Calculated properties

[r2SCAN] Be₂Cd₂STe₃ in P-4m2, no. 115, fixed Be₂Zn₂STe₃ cell: ⟨ε∞⟩ = 7.257, directionally averaged long-wavelength refractive index = 2.694